Computed values

Task: estimate the r2SCAN+rVV10 result for monoclinic ordered SnSe0.5S0.5 (Pm, #6) ((3,3) superlattice).
Answer: mean distance from S to its 5 nearest neighbours 2.914 Å and mean distance from Se to its 5 nearest neighbours 2.993 Å